{"compound": "tantalum tin sulfide (TaSn₂S₆)", "space_group": "P3̄m1", "method": "rev-vdW-DF2", "a [angstrom]": 3.575, "cell length c [angstrom]": 17.62, "density [g/cm3]": 5.199, "average nearest-neighbor distance [angstrom]": 2.549}
{"compound": "ZrTe2", "space_group": "P-3m1", "method": "r²SCAN+rVV10", "near-Fermi-level density of states (DOS, window half-width ≈ 0.2 eV) [states/eV per atom]": 0.209, "mean Fermi velocity ⟨vF⟩ [10⁵ m/s]": 3.976}
{"compound": "Sc2BN3", "space_group": "P63mc", "method": "r²SCAN", "density [g/cm3]": 3.312, "average nearest-neighbor distance [angstrom]": 1.828, "a [angstrom]": 3.318, "cell length c [angstrom]": 15.01, "average distance from the Sc site to its 4 nearest neighbors [angstrom]": 2.056}
{"compound": "AlB₂N₃", "space_group": "Fmm2", "system": "under 1 GPa pressure", "method": "rVV10", "lowest zone-centre optic mode frequency (negative when imaginary) [cm⁻¹]": 59.72}